Simulation summary

compound; system; functional; remark; relative TS energy ΔETS (w.r.t. the gas-phase reactant and guest-free glass) [eV]
InGaZnO4 in the amorphous state; reaction Ga-O + NH3 → Ga-NH2 + H-O of one molecule with one Ga-O bond, breaking one 1.85 Å bond picked to give a low-energy product, where the target Ga has 5 bonds to O and the outgoing O has 1 to Ga and 2 to In, the breaking one meeting the others at 97° and 150°; PBE0-D3(BJ) on r2SCAN+rVV10 geometries; "barely checked against measurements; a learned potential made the glass; other bonds change too; probably about 0.2 eV too low, to judge by coupled cluster on molecules; the search is unsure in glasses with a metal; the attacked bond doesn't fully break; includes a lasting rearrangement of the glass"; 1.29